First-principles data

When CsPt2AuSe4 (space group Cmmm) is calculated with r2SCAN+rVV10, the mean atomic volume is 30.9 Å³/atom.

When NaCo2O4 (space group P-1) is calculated with r2SCAN+U, the mean atomic volume is 10.8 Å³/atom.